First-principles data

Compound & Symmetry & Theory & Ti spin magnetic moment m$_s$ [μ_B] & Co spin magnetic moment m$_s$ [μ_B] \\
\hline
B2 TiCo & Pm-3m, No. 221 & BEEF-vdW & 0.07 & 1.07 \\